DFT results

Crystal & Symmetry & Case & Theory & Result \\
\hline
AsCo$_3$O$_8$ & R$\bar{3}$m, No. 166 & neutral As self-interstitial, calculated in a cell of 48 atoms & N12 & density of electronic states g(E) within roughly 0.4 eV on either side of the Fermi level 0.612 states/eV per atom; spin polarization near the Fermi level -34.40 %; net spin magnetic moment per cell 6.979 μ_B; highest spin magnetic moment among all atomic sites 2.419 μ_B \\
AlCu$_5$P & P4/mmm, No. 123 & neutral H interstitial, calculated in a cell of 28 atoms & r2SCAN & density of electronic states g(E) within roughly 0.4 eV on either side of the Fermi level 0.265 states/eV per atom \\